First-principles data

formula & case & functional & remark & result \\
\hline
amorphous HfO2 layer between (110)-oriented tungsten electrodes with an additional 6.2 oxygen atoms per square nanometre & model's 9 W atoms bonded to six W and two O in the electrode in a stack & PBEsol on r2SCAN geometries & atoms' shifts narrowly missed their lab check; one small model of the interface; the stack has a lower, rebuilt form & mean initial-state W 4f binding-energy shift (relative to the mean line inside the electrode) 0.36 eV; lowest initial-state W 4f binding-energy shift (relative to the mean line inside the electrode) 0.25 eV; highest initial-state W 4f binding-energy shift (relative to the mean line inside the electrode) 0.41 eV \\
reaction CrO(OH)(g) + e⁻ → CrO⁺(g) + OH⁻(g) + e⁻ & - & B2GP-PLYP-D3(BJ)//ωB97X-D3(BJ) & not checked against measurements; spin-contaminated & thermochemical threshold energy at 0 K 11.49 eV \\
3-atom Al nanocluster on the CH3-capped Si(111) surface, one CH3 per top Si atom & most stable cluster geometry obtained, surface reaction not included & DFT-PBEsol & the same calculation in r2SCAN+rVV10 missed its lab check & binding energy per atom against isolated adatoms (positive if bound) 1.28 eV; energy to detach one atom as an isolated adatom 2.26 eV; energy per atom relative to the bulk metal 2.27 eV; binding energy per atom against free atoms (positive if bound) 1.54 eV \\
zincblende SiC & substitutional Co on the C site (Co_C), q = +1, Co relaxed off-site to a vacancy–interstitial-like geometry, no electron–phonon scattering, defect density 1e20 cm⁻³, T = 300 K, relaxation time approximation & r2SCAN + T-matrix and Boltzmann transport & this method missed its lab check on dopants that give free carriers; the defect's scattering is probably a little low; may not be converged in the phonon mesh & phonon frequency (below which 50% of the heat is carried) 1.9 THz; phonon mean free path (below which 50% of the heat is carried) 2400 nm \\
bromellite (BeO) & substitutional F on the O site (F_O), charge +1, defect conc. 1E20 cm-3, w/o free-carrier scattering & r2SCAN + T-matrix and Boltzmann transport & this method missed its lab check on dopants that give free carriers & mean phonon-defect scattering rate from the mass change alone (3 THz) 0.0054 ns⁻¹; mean phonon-defect scattering rate from the mass change alone (4 THz) 0.018 ns⁻¹; mean phonon-defect scattering rate from the mass change alone (6 THz) 0.10 ns⁻¹; mean phonon-defect scattering rate from the mass change alone (8 THz) 0.40 ns⁻¹; mean phonon-defect scattering rate from the mass change alone (12 THz) 3.3 ns⁻¹; mean phonon-defect scattering rate from the mass change alone (16 THz) 3.9 ns⁻¹ \\
amorphous WO3 with 4.1 OH per nm² (a model of tungsten's native oxide) versus amorphous HfO2 with 6.7 OH per nm² & initial uptake of tetrakis(dimethylamido)hafnium with no inhibitor, precursor at 10 Pa & transition-state theory on HSE06-D3(BJ)//r2SCAN+rVV10 (no better than guessing on published processes) & r2SCAN+rVV10 missed its lab check on sticking probabilities; first steps on ideal surfaces, not a film's selectivity; one patch of a glass that a learned potential made; this approach missed its lab check on selectivity; uptake on oxidised W may be too high & log10 of the uptake rate on oxidised W over that on HfO2 (150 °C) 0.0; log10 of the uptake rate on oxidised W over that on HfO2 (250 °C) 0.0; log10 of the uptake rate on oxidised W over that on HfO2 (350 °C) 0.0 \\
bare CoSi2(111), ending in a Si-Co-Si trilayer & surface Co atom (bonded to 7 Si, and to Ti of the adsorbate; 0.5 Å below the adsorbate-free surface's top heavy atom) beside intact adsorbed TiF4, coverage 0.91 per nm² & PBEsol ΔSCF on r2SCAN+rVV10 geometries & its lab check passed, but had no case like this; its calibration, in a metal, may not carry over & core-level Co 2p3/2 binding energy (from the Fermi level, calibrated to one measured line) 778.79 eV \\
cleavage of the SiHCl2–F bond in gas-phase SiHFCl2 & - & r2SCAN-D4//ωB97X-D3(BJ) & not checked against measurements & bond dissociation energy at 0 K 6.47 eV \\